Simulation summary

| compound | space group | system | functional | remark | specific surface energy [J/m^2] | experimental value |
|---|---|---|---|---|---|---|
| PbCdSe2 | Pmn21 | (100) face, thickness t = 8.1 Å | GGA-PBE | doubtful: it includes the strain energy of another functional's geometry | 0.18 | - |
| Pb4SnSe5 | I4/mmm | (100) face, thickness t = 6.6 Å | PET-MAD-S 1.6 (machine-learned potential) | - | 0.56 | - |
| WGeSi | C2/m | (001) surface, 12.1 Å film | PET-OMAD-S (machine-learned potential) | - | 1.57 | - |
| wurtzite GaSb | - | (10-10) face, thickness t = 3.7 Å | r2SCAN meta-GGA | - | 0.42 | - |
| Hf2CN | C2/m | (010) surface, 8.1 Å film | r2SCAN meta-GGA | doubtful: it includes the strain energy of another functional's geometry | 3.42 | - |
| Ni2CuSn | Ama2 | (100) face, thickness t = 6.4 Å | MACE-MPA-0 (machine-learned potential) | - | 1.18 | - |
| LiInO2 | R-3m | (11-20) face, thickness t = 9.5 Å | DFT-LDA | doubtful: it includes the strain energy of another functional's geometry | 1.58 | - |
| Fe | Fm-3m | (001) surface, 18.7 Å film | r2SCAN meta-GGA | doubtful | 3.69 | Fe (α (bcc), Im-3m): mean surface energy = 2.2 J/m² |
| PdSe2 | Pa-3 | (100) face, thickness t = 9.3 Å | GGA-PBE | doubtful: it includes the strain energy of another functional's geometry | 0.14 | - |
| L12 Pd3Fe | - | (111) face, thickness t = 11.0 Å | CHGNet 0.3.0 (machine-learned potential) | - | 0.85 | - |
| AgCuNiSn | F-43m | (110) face, thickness t = 8.9 Å | PET-MAD-S 1.6 (machine-learned potential) | - | 0.94 | - |
| α-NiS | P63/mmc | (11-20) face, thickness t = 6.8 Å | r2SCAN meta-GGA | doubtful: it includes the strain energy of another functional's geometry | 0.28 | - |
| ScInAlN3 | P3m1 | (11-20) face, thickness t = 7.8 Å | GGA-PBEsol | - | 2.28 | - |
| Mn3Ir | P63/mmc | (10-10) face, thickness t = 8.9 Å | RPBE | doubtful | 2.48 | - |
| CaZrS3 | Pnma | (010) face, thickness t = 3.7 Å | PET-OMat-S+D3(BJ) (machine-learned potential) | - | 0.61 | - |
| SrCdGeTe4 | P-42m | (100) face, thickness t = 12.6 Å | PET-OMat-S+D3(BJ) (machine-learned potential) | - | 0.33 | - |
| beta-MoGe2 | I4/mmm | (101) face, thickness t = 6.2 Å | GGA-PBE | - | 1.60 | - |
| Li2TaNbO6 | Amm2 | (010) face, thickness t = 6.6 Å | GGA-PBEsol | - | 0.15 | - |
| Y5Ru2 | C2/c | (001) surface, 7.1 Å film | PET-OMat-S (machine-learned potential) | - | 1.13 | - |
| η2-AlCu | - | (100) face, thickness t = 8.8 Å | GGA-PBEsol | - | 1.56 | - |
| TiP | P63/mmc | (11-20) surface, 3.5 Å film | PET-MAD-S 1.6 (machine-learned potential) | - | 1.35 | - |
| GaNbO4 | C2/m | (001) surface, 6.3 Å film | GGA-PBEsol | - | 0.67 | - |
| HfTiN | Cmmm | (100) face, thickness t = 3.5 Å | GGA-PBEsol | - | 2.29 | - |
| ZrTiGeSi3 | C2 | (100) face, thickness t = 8.6 Å | GGA-PBE | doubtful: it includes the strain energy of another functional's geometry | 1.51 | - |